Calculated properties

## indium phosphide InP, complex formed by tin on the indium site and the phosphorus vacancy, charge +1, spin 1/2, about Cs symmetry, nucleus: Sn with 3 P at 2.61 Å, part of the defect, 3.85 Å from the atom with the most spin
r2SCAN on HSE06 geometries results
remark: this charge is never the stable one
net spin on the atom (in its Voronoi cell): 0.107 electrons

## iridium silicide IrSi (space group #62), interstitial copper
DFT-r2SCAN results
Bader charge of Cu: -0.25 e
magnetic moment of Cu: 0 μB
relaxation volume: 11.5 Å³
shortest Cu-Si distance: 2.20 Å
shortest Cu-Ir distance: 2.52 Å

## clean (11-20) surface of AlN, reaction AlCl3(g) → AlCl2* + Cl* (dissociative adsorption; AlCl2 goes to the N atom and Cl to the Al atom) at two bonded surface atoms (bare Al and bare N), 1.07 nm² cell
r2SCAN+rVV10 results
remark: charges from the smooth valence density
total Bader charge of the atoms that came from the gas (with the products adsorbed): -0.12 e

## α-cristobalite SiO2(101) with 4.9 Q³ silanols/nm², C atom (in C7H9MgO3; bonded to 2 H and 2 C) of the adsorbed product of the step O-Mg(EtCp)* + O3 → O-Mg(EtCpO3)* (earlier: Mg(EtCp)2 binds at O-H and loses EtCp as EtCpH), coverage 0.61 per nm²
PBEsol ΔSCF on r2SCAN+rVV10 geometries results
remark: its lab check passed, but had no case like this; the product may have lower forms
core-level C 1s binding energy (from the vacuum level of the adsorbate-free surface, calibrated to one measured line): 289.77 eV

## bare (100)-oriented MgO surface, ordered monolayer of the phosphonic acid C12H27O3P (R-PO(OH)2 → RPO3H* + H*, R = dodecyl, H* on a surface anion)
BEEF-vdW on rev-vdW-DF2 geometries results
remark: not checked against measurements; a small difference, which magnifies errors
reaction energy per added molecule (on going from 3.25 to 3.79 per nm², negative if favourable): -1.6 eV

## clean GaAs(110) under +1.5% biaxial strain, reaction PH3(g) → PH2* + H* (dissociative adsorption; PH2 goes to the Ga atom and H to the As atom) at two bonded surface atoms (bare Ga and bare As), 1.39 nm² cell
r2SCAN+rVV10 results
remark: this method missed its lab check on barriers
activation barrier (from the adsorbed state): 1.33 eV
transition-state energy (relative to the separated reactants): 0.50 eV
reverse barrier: 1.10 eV

## hydroxylated m-ZrO2(001) slab with 7.5 bridge-bonded OH per nm² of surface, N atom (in C12H29N3Ta; bonded to 2 C and Ta, and to Zr of the surface) of the adsorbed product of the step O-H* + Ta(NtBu)(NEt2)3 → O-Ta(NtBu)(NEt2)2* + HNEt2, coverage 0.93 per nm²
HSE06 ΔSCF on r2SCAN+rVV10 geometries results
remark: its lab check passed, but had no case like this; the product may have lower forms
core-level N 1s binding energy (from the vacuum level of the adsorbate-free surface, calibrated to one measured line): 402.61 eV

## three-step thermal ALD cycle Ni(Me-amd)2 → O2 → NH3 depositing Ni on Ni(111), doses: 10 Pa for 2 s then 100 Pa for 10 s then 100 Pa for 10 s, with 5 s purges, Me-amd: N,N'-dimethylacetamidinate
a mean-field microkinetic model on r2SCAN+rVV10//rev-vdW-DF2 (worse than guessing on published processes) results
remark: this model missed its lab check; the model has no sink for the precursor's carbon, so any that stays limits growth; saturation is unsure, as dense layers rebuild the surface; no growth of Ni, with solid NiO favoured; that may be false, as this functional puts deposition too far uphill
net Ni growth per cycle (100 °C): 0.00 atoms/nm²
net Ni growth per cycle (200 °C): 0.00 atoms/nm²

## F-43m InSb containing 9.0×10²⁰ cm⁻³ of S_Sb defects (6.25% of Sb sites), periodic array of neutral dopants, at the undoped r2SCAN+rVV10 lattice, no spin-orbit coupling
HSE06 on r2SCAN geometries results
remark: this method missed its lab check
calculated change in the band gap on doping (between the host-like band edges): -0.263 eV

## gas-phase oxidative addition Mo(EtCp)2 + CH3OH → MoH(CH3O)(EtCp)2
PW6B95-D3(BJ)//ωB97X-D3(BJ) results
remark: the same calculation in ωB97M-V missed its lab check on activation energies
activation enthalpy at 298 K (from separated reactants, triplet path): 120.0 kJ/mol

## N_O-H complex near the a-SiO2/a-InGaZnO4 interface, 1.3 Å into the amorphous SiO2 from interface 1
DFT-r2SCAN results
remark: one site in one model; shallow levels aren't counted
stable charge across the gap of amorphous InGaZnO4: 0.00 e

## Al(CH3)2Cl adsorbed on Al-terminated RuAl(100) precovered with 1.9 PF3 per nm², 1.07 nm² cell
rev-vdW-DF2 results
remark: this method missed its lab check on clean surfaces; an adsorbed state may be short-lived
adsorption energy (negative if bound): -1.97 eV
change in adsorption energy from the clean surface (positive if weaker): -0.19 eV

## amorphous mixed oxide of indium, gallium and zinc in the atomic proportions 4:2:3, O atom (neighbours Zn at 1.98 Å (which has 4 O), Zn at 2.03 Å (4 O), In at 2.10 Å (3 O), In at 2.17 Å (4 O); 2.88 Å from the defect) at an O vacancy holding one H (charge 0; as H on metal; the missing O was bonded to 2 In and 1 Zn; nearest metals Zn at 1.8 Å, In at 1.8 Å, In at 3.3 Å, Ga at 3.5 Å and In at 3.5 Å)
DFT-r2SCAN results
remark: not checked against measurements; a learned potential made the glass; it may ionize in a larger cell; this form is never the stable one in HSE06
isotropic ¹⁷O hyperfine coupling: -72.0 MHz
principal ¹⁷O hyperfine value (smallest in size): -60.0 MHz
principal ¹⁷O hyperfine value (middle in size): -60.0 MHz
principal ¹⁷O hyperfine value (largest in size): -97.0 MHz

## the reaction hfac* → CF3C(O)CC(CF3)O* + H* on Al/Cu-terminated η2-CuAl(001) (axes b < c < a), hfac: hexafluoroacetylacetonate
optB88-vdW//rev-vdW-DF2 results
remark: the same calculation in rev-vdW-DF2 missed its lab check; a much lower path may exist
activation barrier from the adsorbed reactant: 1.91 eV

## zirconium silicide ZrSi2 (space group #63), titanium on the silicon site, the lowest of the inequivalent sites
RPBE on r2SCAN geometries results
remark: not checked against measurements
solution energy (against bulk Ti and bulk Si): 0.61 eV

## OH-terminated amorphous HfO2 (6.7 OH nm⁻²), surface O atom (bonded to 2 Hf, and to Ga of the adsorbate; 1.7 Å below the adsorbate-free surface's top heavy atom) beside intact adsorbed GaCl3, coverage 0.84 per nm²
PBEsol ΔSCF on r2SCAN+rVV10 geometries results
remark: its lab check passed, but had no case like this; one small patch, and a learned potential made the glass; a bond of the surface opens
core-level O 1s binding energy (from the vacuum level of the adsorbate-free surface, calibrated to one measured line): 535.28 eV
core-level O 1s binding-energy shift (relative to the substrate's own line): 0.77 eV

## Si2N2O in the amorphous state, reaction Si-N + CH3OH → Si-OCH3 + H-N of one molecule with one Si-N bond, mean over 3 typical bonds
PBE0-D3(BJ) on r2SCAN+rVV10 geometries results
remark: barely checked against measurements; a learned potential made the glass; probably about 0.2 eV too low, to judge by coupled cluster on molecules; at some sites the attacked bond doesn't fully break; at some sites it includes the molecule's move from another atom, where it may react more easily
activation barrier (from the molecule's lowest state beside the bond): 1.96 eV

## wurtzite GaN with Mg on 16.7% of the cation sites and Ti on 16.7% of the cation sites, (0001) film at 0% biaxial strain, one quasi-random Ga32Mg8Ti8N48 cell, uniform polarization reversal through the layered hexagonal structure
DFT-PBEsol results
remark: the same calculation in r2SCAN+rVV10 missed its lab check; real films switch at far lower fields
intrinsic coercive field from the path's steepest slope (forward): 26.8 MV/cm
intrinsic coercive field from the path's steepest slope (backward): 27.0 MV/cm

## aqueous cleavage of the Si-H bond of Si-H on the dimer of a nine-atom cage cut from Si(100) and capped with H (a cluster model of silicon) by F⁻ with NH4⁺, 3 further explicit waters, etchant at 1 mol/L, its parts already together, an alternative to the lowest path found, direct path with no adduct
ωB97M-V/SMD//B3LYP-D4 results
remark: this method missed its lab check
Gibbs energy barrier at 25 °C (largest rise from the reactants or any minimum reached first): 128.8 kJ/mol

## gas-phase reaction of Ru(CH2CHCH2)2 with N2H4 giving the oxidative-addition product Ru(CH2CHCH2)2(NH2)2
PBE0-D3(BJ)//ωB97X-D3(BJ) results
remark: the same calculation in ωB97M-V missed its lab check on activation energies; spin-contaminated
transition-state enthalpy at 298 K (relative to the separated reactants, singlet path, step 2 of 2): 17.1 kJ/mol

## NH2NH adsorbed on CO-precovered Rh(111) with 9.9 CO per nm², 1.01 nm² cell
rev-vdW-DF2 results
remark: this method missed its lab check on clean surfaces
formation energy (against NH3(g) and H2(g)): 0.51 eV
change in adsorption energy from the clean surface (positive if weaker): 0.06 eV

## clean Ti(0001) surface, Si atom (in C4H10NSi; bonded to N and 2 C, and to 2 Ti of the surface) of reacted SiMe2(NMe2)2 (split into C4H10NSi (on Ti), 2 × H (on Ti) and C2H6N (on Ti)), coverage 0.84 per nm²
r2SCAN ΔSCF on r2SCAN+rVV10 geometries results
remark: not checked against measurements; other products may be lower
core-level Si 2p3/2 binding-energy shift (relative to Si bonded to 2 N and 2 C in gaseous SiMe2(NMe2)2, after adding the adsorbate-free surface's work function): -1.23 eV
initial-state part of the Si 2p3/2 shift (relative to Si bonded to 2 N and 2 C in gaseous SiMe2(NMe2)2, after adding the adsorbate-free surface's work function): 1.71 eV
final-state (screening) part of the Si 2p3/2 shift (relative to Si bonded to 2 N and 2 C in gaseous SiMe2(NMe2)2, after adding the adsorbate-free surface's work function): -2.94 eV

## W (space group #223), zinc hopping between interstitial positions
DFT-r2SCAN results
Bader charge of Zn (in the lowest state): -0.63 e
magnetic moment of Zn (in the lowest state): 0 μB
relaxation volume (in the lowest state): 17.5 Å³
shortest Zn-W distance (in the lowest state): 2.27 Å

## bare Al(111) surface, ordered monolayer of the sulfonic acid C8H18O3S (R-SO3H → RSO3* + ½ H2, R = octyl), 4.84 molecules per nm², 1 per cell
rev-vdW-DF2 results
remark: this kind of calculation missed its lab check; such tilts were far too large
tilt of the tails from the surface normal: 35 degrees